{"compound": "Li1 O2 Ta1", "space_group": "P63/mmc", "method": "r²SCAN+D3(BJ)", "electron band mass [mₑ]": 1.62}
{"compound": "Mo2 Se2 Te4 W1", "space_group": "P-6m2", "system": "ε_biax = -1.5% in the (0001) plane", "method": "rVV10", "energy relative to the unstrained structure [meV/atom]": 5.675, "mean in-plane normal stress in the tension-positive convention [GPa]": -2.443}
{"compound": "hexagonal Ge2Bi2Te5", "space_group": "P-3m1", "method": "rVV10", "lowest ω_opt(Γ) (< 0 if imaginary) [cm^-1]": -54.62}
{"compound": "SrAl4O7", "space_group": "C2/c", "system": "+2% biaxial strain in the (001) plane, other dimensions held", "method": "DFT (PBEsol)", "low-frequency dielectric constant": 8.5}
{"compound": "EuAgSeF", "space_group": "P4/nmm", "system": "+3% uniaxial strain along [110], other dimensions held", "method": "PET-OMat-S (machine-learned potential)", "remark": "without LO-TO splitting", "highest-frequency Γ mode without LO–TO splitting [cm^-1]": 253}
{"compound": "Ga1 Mo2", "space_group": "I4/mmm", "method": "PET-MAD-S 1.6 (machine-learned potential)", "bulk modulus K [GPa]": 164}
{"compound": "Al1 Hg1 Sc2", "space_group": "Fm-3m", "system": "at the lattice parameters of Sc2AlIn", "method": "PET-OMat-S (machine-learned potential)", "remark": "without LO-TO splitting", "highest-frequency Γ mode without LO–TO splitting [cm^-1]": 243}
{"compound": "B4 P3 Sb1", "space_group": "Amm2", "method": "PET-MAD-S 1.6+D3(BJ) (machine-learned potential)", "lowest ω_opt(Γ) (< 0 if imaginary) [cm^-1]": 133.5, "orientation-averaged phonon thermal conductivity at 300 K [W/(m K)]": 171.3, "κl,avg (300 K, no isotope scattering) [W/(m K)]": 194.6}
{"compound": "Hf2 N6 Ti1 Zr3", "space_group": "P-62m", "method": "HSEsol", "electronic DOS in a window of about ±0.4 eV centered on the Fermi energy [states/eV per atom]": 0.225}
{"compound": "Cu2 Ge1 Zr1", "space_group": "P63/mmc", "method": "MACE-MPA-0 (machine-learned potential)", "lowest ω_opt(Γ) (< 0 if imaginary) [cm^-1]": 86.59}
{"compound": "ordered Si0.5Ge0.125Sn0.375", "space_group": "R3m", "method": "DFT-LDA", "remark": "doubtful: it includes the strain energy of another functional's geometry", "formation enthalpy [eV per atom]": 0.17}
{"compound": "Co2 Nb1", "space_group": "Fd-3m", "method": "HSE06 hybrid DFT", "electronic DOS in a window of about ±0.4 eV centered on the Fermi energy [states/eV per atom]": 0.875}